Calculated properties

compound	symmetry	case	theory	remark	result
ordered Ge0.5Sn0.5I2	-	atomically thin sheet, biaxial in-plane strain ε = -1.5%	PBE+D3(BJ)	-	mean electron mass 0.25 electron masses
SnGe3Si2N8	Pm	shear strain of +1.5% between the [010] and [001] directions	DFT-PBE	-	hole mass (harmonic mean over directions) 1.554 m_e; energy relative to the unstrained cell 0.530 meV/atom; shear stress 0.803 GPa
TlGaSb2	P4/mmm	-	PET-OMat-S (machine-learned potential)	doubtful: it relaxed to a cell whose proportions differ from the given one's by over 8%	lowest optical phonon at the zone centre (negative if imaginary) -68.75 cm⁻¹
SrAl2SnO6	I-42m	-	PBE0@PBE	-	calculated band gap 3.13 eV
Zr2TiSnTe8	P2/m	-	MACE-MPA-0 (machine-learned potential)	-	lowest optical phonon at the zone centre (negative if imaginary) 22.42 cm⁻¹
AlYO3	P3m1	-	WC	-	mean electron mass 0.38 electron masses
YFeCo3C	P6/mmm	-	DFT-PBE	-	net moment 0.65 μB per atom
IrNiGe2	Pmn2_1	(001) plane strained biaxially by -2%	DFT-PBEsol	-	longest distance from Ge to its first shell of neighbours 2.615 Å; strain normal to the (001) plane 2.469 %
TaSbS5	I4mm	-	MACE-MPA-0 (machine-learned potential)	-	energy of formation -0.11 eV per atom
SbNbC2	-	atomically thin sheet, uniaxially strained in-plane by -2.4%, normal to a shortest lattice vector	DFT-PBE	-	mean electron mass 0.24 electron masses
MoRuN2	P3m1	-	PET-OMAD-S (machine-learned potential)	-	volume 9.9 Å³ per atom
half-Heusler MnAuSb	-	-	DFT-PBE	not the ground state	net moment 1.54 μB per atom